DFT results

Calculations on a surface Rh atom (bonded to 9 Rh, and to O of the adsorbate; 0.1 Å above the adsorbate-free surface's top heavy atom) beside intact adsorbed H2O2 on bare Rh(111) slab (at a coverage of 1.01/nm²) with r2SCAN ΔSCF on r2SCAN+rVV10 geometries (remark: at best metastable, as a reacted form is lower) yield a Rh 3d5/2 BE (vs. E<sub>F</sub>, one-point calibration to experiment) of 307.07 eV, a Rh 3d5/2 binding energy shift relative to the substrate peak of -0.15 eV, an initial-state Rh 3d5/2 chemical shift referenced to the substrate signal of -0.21 eV and a final-state relaxation term in BE(Rh 3d5/2) − BE(substrate Rh 3d5/2) of 0.06 eV.